Calculated properties

NbSnO3 (Pm-3m) by GGA-PBEsol -> minimum optical phonon frequency ω_min at the Γ point (imaginary modes negative) -79.29 cm-1
ZrVN2 (P-6m2) by PET-OMAD-S (machine-learned potential) -> minimum optical phonon frequency ω_min at the Γ point (imaginary modes negative) 199.2 cm-1
ordered Hg0.5Cd0.5Se (P3m1) by rev-vdW-DF2 -> minimum optical phonon frequency ω_min at the Γ point (imaginary modes negative) 23.86 cm-1
YCrGe2 (Cmcm) by PET-OMat-S (machine-learned potential) -> minimum optical phonon frequency ω_min at the Γ point (imaginary modes negative) -85.53 cm-1
HfSSe (P3m1), -3% uniaxial strain along [0001] by rev-vdW-DF2 -> minimum optical phonon frequency ω_min at the Γ point (imaginary modes negative) 104.3 cm-1
NiCoSi4 (P4/mmm) by DFT-LDA -> minimum optical phonon frequency ω_min at the Γ point (imaginary modes negative) 189.7 cm-1
BiCuK2Br6 (Fm-3m), at 2 GPa by RPBE -> minimum optical phonon frequency ω_min at the Γ point (imaginary modes negative) -47.07 cm-1
2H-CuAlO2 (P63/mmc) by GGA-PBE -> minimum optical phonon frequency ω_min at the Γ point (imaginary modes negative) 75.17 cm-1
germanium carbide (Pnnm), on the lattice of SiC by SevenNet-l3i5 (machine-learned potential) -> minimum optical phonon frequency ω_min at the Γ point (imaginary modes negative) 84.91 cm-1
ilmenite-type ZnSnO3 (R-3) by GGA-PBEsol -> minimum optical phonon frequency ω_min at the Γ point (imaginary modes negative) 115.4 cm-1
Sn8AuCo (C222) by GGA-PBE -> minimum optical phonon frequency ω_min at the Γ point (imaginary modes negative) 42.62 cm-1
Zr2NbCN2 (P3m1) by PET-OMat-S (machine-learned potential) -> minimum optical phonon frequency ω_min at the Γ point (imaginary modes negative) 119.8 cm-1
AgNO2 (Imm2), +2.4% uniaxial strain along [100], other dimensions held by DFT-LDA -> minimum optical phonon frequency ω_min at the Γ point (imaginary modes negative) 27.55 cm-1
NiAs-type nickel(II) sulfide, +2.4% biaxial strain in the (0001) plane by r2SCAN meta-GGA -> minimum optical phonon frequency ω_min at the Γ point (imaginary modes negative) 75.45 cm-1
hcp silver (P6_3/mmc), +3% biaxial strain in the (0001) plane, other dimensions held by PET-OMat-S (machine-learned potential) -> minimum optical phonon frequency ω_min at the Γ point (imaginary modes negative) 68.41 cm-1
AuLi7O4 (R-3m) by MACE-MPA-0 (machine-learned potential) -> minimum optical phonon frequency ω_min at the Γ point (imaginary modes negative) -116.2 cm-1
WS2, sheet, -1% biaxial strain in its plane by SevenNet-0+D3(BJ) (machine-learned potential) -> minimum optical phonon frequency ω_min at the Γ point (imaginary modes negative) 217.1 cm-1
Fe3Co2Pt (P-3m1) by PET-OMat-S (machine-learned potential) -> minimum optical phonon frequency ω_min at the Γ point (imaginary modes negative) 110.2 cm-1
MoRuCN (P-6m2) by MACE-MPA-0 (machine-learned potential) -> minimum optical phonon frequency ω_min at the Γ point (imaginary modes negative) 41.29 cm-1
Bi2SrBa3O9 (P-3m1) by SevenNet-0 (machine-learned potential) -> minimum optical phonon frequency ω_min at the Γ point (imaginary modes negative) -113.7 cm-1
NiPd (C2/m) by GGA-PBE -> minimum optical phonon frequency ω_min at the Γ point (imaginary modes negative) 99.90 cm-1
tetragonal perovskite barium titanate by GGA-PBEsol -> minimum optical phonon frequency ω_min at the Γ point (imaginary modes negative) -118.4 cm-1
ordered Mg0.5Hg0.5O (P3m1) by PET-OMat-S (machine-learned potential) -> minimum optical phonon frequency ω_min at the Γ point (imaginary modes negative) 57.39 cm-1
TiCrN2 (P4/mmm) by MACE-MPA-0 (machine-learned potential) -> minimum optical phonon frequency ω_min at the Γ point (imaginary modes negative) 91.94 cm-1